Computed values

When FeCo2Ge4 (C2/m) is calculated with r2SCAN meta-GGA, the E_f is 0.05 eV per atom.
We ran r²SCAN+rVV10 shifted to the HSE06 gap on Mg2CdSb2 (P3m1) and found that its n(0) is 3.82, its optical dielectric constant is 14.6, its refractive index at 589 nm is 4.76, its optical anisotropy Δn in the long-wavelength limit is 0.271, its birefringence value (Δn) at λ = 589 nm is 0.408 and its energy at which direct absorption first reaches 1 per micrometre is 1.38 eV.
When CaCuSbTe3 (P21/m) is calculated with r²SCAN+rVV10, the occupied Te 5s band centre relative to the VBM is -11.44 eV, the Te 5p orbital occupancy per atom is 4.7 and the occupied Te 5p band centre relative to the VBM is -2.94 eV.
We ran r2SCAN meta-GGA on In5MgSc6 (Immm) and found that its modulus of elasticity in shear is 29.3 GPa, its Young's modulus (Y) is 77.2 GPa, its Poisson's coefficient ν is 0.32, its ρ_calc is 5.39 g/cm^3, its bulk modulus is 69.9 GPa and its Ranganathan–Ostoja-Starzewski anisotropy index is 9.6.
When NaVP2S6 (Fdd2) is calculated with r²SCAN shifted to the HSE06 gap, the n(0) is 2.17, the optical dielectric constant is 4.71, the refractive index at 589 nm is 2.30, the optical anisotropy Δn in the long-wavelength limit is 0.172, the birefringence value (Δn) at λ = 589 nm is 0.214 and the energy at which direct absorption first reaches 1 per micrometre is 2.43 eV.
We ran r2SCAN meta-GGA on Ga2PdRu (P4/mmm) and found that its average interband contribution to Im(ε) in the 800–2500 nm range is 17.
When Ti2Mo2Ru (I4/mmm) is calculated with r2SCAN meta-GGA, the nearest-neighbour spacing d(Mo–Mo) is 2.65 Å and the nearest-neighbour bond length d(Ti–Ru) is 2.67 Å.
We ran r²SCAN+rVV10 on FSe (P1) and found that its ratio of bulk modulus to shear modulus is 1.61, its speed of sound (longitudinal) is 2.45 km s⁻¹, its transverse sound velocity is 1.43 km s⁻¹, its average sound velocity is 1.59 km s⁻¹, its ΘD is 175 K and its amorphous limit of the lattice thermal conductivity is 0.41 W/(m K).
When Cu3NiCr8S16 (R3m) is calculated with r2SCAN meta-GGA, the V/N is 17.0 Å³/atom.
When Y7Ir3 (P63mc) is calculated with r2SCAN meta-GGA, the nearest-neighbour bond length d(Y–Ir) is 2.79 Å.
When MoO2(HPO4)·H2O (P21/m) is calculated with r²SCAN+rVV10, the density-of-states mass of conduction electrons is 7.5 m₀, the CB effective density of states at 300 K is 5.2e+20 cm⁻³, the spacing of the two lowest CBs is 0.00 eV, the mh* is 4.7 m₀, the valence-band density-of-states effective mass is 10 m₀ and the 300 K effective density of valence-band states NV is 8e+20 cm⁻³.
When BaNbO3 (P63/mmc) is calculated with r2SCAN meta-GGA, the energy separation ΔE to the next valence band is 1.27 eV.